Simulation summary

According to PBEsol on r2SCAN+rVV10 geometries, a (001) SrTiO₃/SrZrO₃ perovskite SL (2 and 2 cation planes in turn, stress-free, space group Pmc21, pseudocubic axes a ≤ b) (remark: not checked against measurements) has a mean Born dynamical charge of strontium in the a direction of 2.53 e, an average Sr Born charge Z* parallel to b of 2.53 e, a mean Born effective charge Z*cc of Sr of 2.53 e, a mean Born dynamical charge of titanium in the a direction of 5.73 e, an average Ti Born charge Z* parallel to b of 5.73 e and a mean Born effective charge Z*cc of Ti of 6.03 e.